Computed values

| compound | case | theory | remark | result |
|---|---|---|---|---|
| Si(nPr)Cl3 adsorbed on Si(100)-(2×1), with one Cl on each dimer atom | adsorbed without dissociation, 0.85/nm² | HSE06-D3//r2SCAN+rVV10 | not checked against measurements | adsorption energy (negative if bound) -0.47 eV |
| (2,4-dimethylpentadienyl)(ethylcyclopentadienyl)ruthenium adsorbed on α-cristobalite SiO2(101) with 4.9 single silanols per nm² | coverage 0.61 per nm², intact | r2SCAN+rVV10 | this method missed its lab check | adsorption energy (negative if bound) -1.06 eV |
| Sn(NMe2)4 adsorbed on β-Si3N4(0001) with 6.0 F and 6.0 NH per nm² | adsorbed without dissociation, 0.67/nm² | rev-vdW-DF2//r2SCAN+rVV10 | not checked against measurements | adsorption energy (negative if bound) -0.57 eV |
| fluorinated α-Al2O3(0001) (15.3 bridging F/nm²) with adsorbed CO | adsorbed without dissociation, 0.73/nm² | RPA+rSE@PBEsol//r2SCAN+rVV10 | not checked against measurements | adsorption energy (negative if bound) -0.09 eV |
| AlH3(NMe3) adsorbed on bare Ru(0001) | adsorbed without dissociation, 0.99/nm² | r2SCAN+rVV10 | this method missed its lab check | adsorption energy (negative if bound) -4.70 eV |
| atomic N adsorbed on amorphous HfO2 with 6.7 F per nm² | coverage of 0.84 nm⁻² | r2SCAN+rVV10 | not checked against measurements; one small patch, and a learned potential made the glass; the surface is metastable, as it has a lower form; a bond of the surface opens | adsorption energy (negative if bound) -1.63 eV; adsorption energy (against half a free N2 molecule) 3.16 eV |
| MeOH adsorbed on bare cubic TaN(100), distorted | adsorbed without dissociation, 0.65/nm² | r2SCAN+rVV10 | this method missed its lab check; the thin slab distorts; the surface is metastable, as it has a lower form | adsorption energy (negative if bound) -1.24 eV |